Simulation summary

Ag₃O [P3̄1m]
functional: r²SCAN, from the optical spectrum
intraband plasma frequency: 1.76 eV

Sn4Se4Br [I4/m]
functional: r²SCAN+rVV10, from the optical spectrum
intraband plasma frequency: 3.04 eV

Ga₉Rh₃Sm₂ [Cmcm]
functional: r²SCAN, from the optical spectrum
intraband plasma frequency: 3.26 eV

Hf8ON2 [C2/m]
functional: r²SCAN, from the optical spectrum
intraband plasma frequency: 2.52 eV

Ta3W2 [I4/mmm]
functional: r²SCAN+rVV10, from the optical spectrum
intraband plasma frequency: 7.18 eV

Sb₃Se₆Si [R3]
functional: r²SCAN, from the optical spectrum
intraband plasma frequency: 1.95 eV

TaAu3 [P4/mmm]
functional: r²SCAN, from the optical spectrum
intraband plasma frequency: 6.53 eV

SbTeY₂ [R3̄m]
functional: r²SCAN, from the optical spectrum
intraband plasma frequency: 4.41 eV